First-principles data

At the DFT (PBEsol) level, 4H-Ge (P63/mmc) (started as P63/mmc) (remark: doubtful) shows an elastic stiffness constant C33 of 137.2 GPa.
At the DFT-LDA level, Ga3PAs2 (P3m1) shows an elastic stiffness constant C33 of 162.2 GPa and an elastic stiffness constant C44 of 43.58 GPa.
According to DFT (PBE), Ba2SnZrO6 (P4/mmm) has an elastic stiffness constant C33 of 261.1 GPa and an elastic stiffness constant C44 of 89.88 GPa.
According to DFT (PBE), NiCu2Al3 (P-3m1) has an elastic stiffness constant C33 of 266.9 GPa, an elastic stiffness constant C44 of 47.56 GPa, a directionally averaged bare plasma frequency of 6.560 eV, an in-plane Drude plasma frequency of 6.675 eV, an intraband plasma energy for polarisation parallel to the c axis of 6.322 eV and a direction-averaged ρλ of 12.27 10⁻¹⁶ Ω m².
According to GFN1-xTB (tight binding), TaSi5C6 (P3m1) has an elastic stiffness constant C33 of 392.2 GPa, an elastic stiffness constant C44 of 75.30 GPa, a νH of 0.270, an aggregate compressional wave velocity VP of 8.348 km/s, a vt (polycrystal) of 4.684 km/s and an elastic Debye temperature θD of 683.4 K.
At the DFT (PBEsol) level, BaCu2Se2 (I4/mmm) shows an elastic stiffness constant C33 of 103.1 GPa, an elastic stiffness constant C44 of 17.80 GPa, a νH of 0.334, an aggregate compressional wave velocity VP of 3.796 km/s, a vt (polycrystal) of 1.896 km/s and an elastic Debye temperature θD of 231.1 K.
At the r2SCAN meta-GGA level, 2H-CuAlO2 (P63/mmc) shows an elastic stiffness constant C33 of 599.3 GPa, an elastic stiffness constant C44 of 41.76 GPa, a νH of 0.297, an aggregate compressional wave velocity VP of 7.720 km/s, a vt (polycrystal) of 4.148 km/s and an elastic Debye temperature θD of 642.2 K.
According to DFT (PBE), ordered W0.5Mo0.5N (P3m1) has an elastic stiffness constant C33 of 626.7 GPa and an elastic stiffness constant C44 of 50.43 GPa.
According to DFT-LDA, RbO3Cl (R3m) has an elastic stiffness constant C33 of 32.20 GPa, an elastic stiffness constant C44 of 16.88 GPa, a νH of 0.259, an aggregate compressional wave velocity VP of 3.712 km/s, a vt (polycrystal) of 2.117 km/s and an elastic Debye temperature θD of 279.5 K.
At the DFT (PBEsol) level, CuInC2O6 (R-3) shows an elastic stiffness constant C33 of 104.9 GPa and an elastic stiffness constant C44 of 8.30 GPa.
At the DFT (PBEsol) level, Zn4ZrSb2As2 (P4/mmm) shows an elastic stiffness constant C33 of 155.8 GPa and an elastic stiffness constant C44 of 21.46 GPa.
According to r2SCAN+D3(BJ), WSeTe (P-6m2) has an elastic stiffness constant C33 of 51.13 GPa and an elastic stiffness constant C44 of 18.57 GPa.